First-principles data

Q: What does r2SCAN meta-GGA give for SrLa₂MgRh [P4/mmm]?
A: The distance between the nearest magnesium and rhodium atoms is 2.75 Å, the distance between the nearest lanthanum and rhodium atoms is 2.78 Å and the distance between the nearest strontium and lanthanum atoms is 3.91 Å.

Task: estimate the r2SCAN meta-GGA result for Sc₂Mg₃Al₃ [P-6m2].
Answer: distance between the nearest magnesium and aluminum atoms 2.98 Å, distance between the nearest scandium and aluminum atoms 2.98 Å and distance between the nearest scandium and magnesium atoms 3.01 Å

Q: What does r2SCAN meta-GGA give for LiLaSn₂ [Cmcm]?
A: The distance between the nearest lithium and tin atoms is 2.55 Å and the distance between the nearest lanthanum and tin atoms is 3.46 Å.

Q: What does r2SCAN meta-GGA give for Y₄Cu₃In [R-3m]?
A: The distance between the nearest yttrium and copper atoms is 2.90 Å and the distance between the nearest yttrium and indium atoms is 3.13 Å.

Q: What does r2SCAN meta-GGA give for SrPdO2 [Cmme]?
A: The distance between the nearest palladium and oxygen atoms is 2.02 Å and the distance between the nearest strontium and oxygen atoms is 2.56 Å.

Q: What does r2SCAN+rVV10 give for PuSn₂Sb [P4/mmm]?
A: The distance between the nearest plutonium and antimony atoms is 3.23 Å and the smallest tin–tin separation d_min is 3.23 Å.

Task: estimate the r2SCAN meta-GGA result for Rb₂MgMnH₆ [P-3m1].
Answer: distance between the nearest manganese and hydrogen atoms 1.70 Å, distance between the nearest magnesium and hydrogen atoms 1.99 Å and distance between the nearest rubidium and hydrogen atoms 2.95 Å

Task: estimate the r2SCAN+rVV10 result for Ba₈RhAs₃Cl₄ [R-3m].
Answer: distance between the nearest barium and rhodium atoms 3.11 Å, distance between the nearest barium and arsenic atoms 3.20 Å and distance between the nearest barium and chlorine atoms 3.35 Å

Task: estimate the r2SCAN+rVV10 result for C11H17N5O [P-1].
Answer: distance between the nearest hydrogen and nitrogen atoms 1.03 Å, distance between the nearest carbon and hydrogen atoms 1.09 Å, distance between the nearest carbon and oxygen atoms 1.24 Å, smallest nitrogen–nitrogen separation d_min 1.29 Å and distance between the nearest carbon and nitrogen atoms 1.32 Å

Task: estimate the r2SCAN meta-GGA result for K₅U₂O₄F₉ [C2/c].
Answer: distance between the nearest uranium and oxygen atoms 1.82 Å, distance between the nearest uranium and fluorine atoms 2.25 Å and distance between the nearest potassium and fluorine atoms 2.52 Å

Q: What does r2SCAN meta-GGA give for Cu2Ag5Au4 [P2/m]?
A: The smallest copper–copper separation d_min is 2.48 Å, the distance between the nearest copper and gold atoms is 2.62 Å, the distance between the nearest copper and silver atoms is 2.74 Å and the distance between the nearest silver and gold atoms is 2.83 Å.

Task: estimate the r2SCAN meta-GGA result for Sc₆PdAl₃ [P2₁/m].
Answer: distance between the nearest scandium and palladium atoms 2.75 Å and distance between the nearest scandium and aluminum atoms 2.86 Å

Task: estimate the r2SCAN meta-GGA result for Bi2PtO4 [P4/ncc].
Answer: distance between the nearest platinum and oxygen atoms 2.03 Å and distance between the nearest bismuth and oxygen atoms 2.15 Å

Q: What does r2SCAN meta-GGA give for ZrRhSn [P-62m]?
A: The distance between the nearest rhodium and tin atoms is 2.68 Å and the distance between the nearest zirconium and rhodium atoms is 2.90 Å.

Task: estimate the r2SCAN+U+rVV10 result for Na₂Mn₂(C₂O₄)₃·2H₂O [P2₁/c].
Answer: distance between the nearest hydrogen and oxygen atoms 0.98 Å, distance between the nearest carbon and oxygen atoms 1.25 Å, distance between the nearest manganese and oxygen atoms 2.14 Å and distance between the nearest sodium and oxygen atoms 2.30 Å

Task: estimate the r2SCAN+rVV10 result for cubic K₂SnCl₆ [Fm-3m].
Answer: distance between the nearest tin and chlorine atoms 2.44 Å and distance between the nearest potassium and chlorine atoms 3.49 Å

Q: What does r2SCAN meta-GGA give for Zr2NiRh5 [Pbam]?
A: The distance between the nearest nickel and rhodium atoms is 2.71 Å and the distance between the nearest zirconium and rhodium atoms is 2.72 Å.

Q: What does r2SCAN meta-GGA give for K2Cd3O4 [C2/c]?
A: The distance between the nearest cadmium and oxygen atoms is 2.15 Å and the distance between the nearest potassium and oxygen atoms is 2.63 Å.

Task: estimate the r2SCAN+rVV10 result for YInCl₄ [C2/c].
Answer: distance between the nearest yttrium and chlorine atoms 2.59 Å and distance between the nearest indium and chlorine atoms 2.94 Å

Q: What does r2SCAN meta-GGA give for Ta₄MoAs₄ [I4/m]?
A: The distance between the nearest tantalum and arsenic atoms is 2.62 Å and the distance between the nearest molybdenum and arsenic atoms is 2.81 Å.

Q: What does r2SCAN meta-GGA give for Ca2InAl [Amm2]?
A: The distance between the nearest indium and aluminum atoms is 2.87 Å, the distance between the nearest calcium and aluminum atoms is 3.25 Å and the distance between the nearest calcium and indium atoms is 3.26 Å.

Q: What does r2SCAN meta-GGA give for MgAg₆Ga₂ [C2/m]?
A: The distance between the nearest silver and gallium atoms is 2.80 Å and the distance between the nearest magnesium and silver atoms is 2.83 Å.

Task: estimate the r2SCAN meta-GGA result for ZnScGaO4 [R3m].
Answer: distance between the nearest gallium and oxygen atoms 1.89 Å, distance between the nearest zinc and oxygen atoms 1.96 Å and distance between the nearest scandium and oxygen atoms 2.13 Å

Q: What does r2SCAN meta-GGA give for Sc₂MgPd₉ [P4/mmm]?
A: The distance between the nearest magnesium and palladium atoms is 2.79 Å, the smallest palladium–palladium separation d_min is 2.79 Å and the distance between the nearest scandium and palladium atoms is 2.79 Å.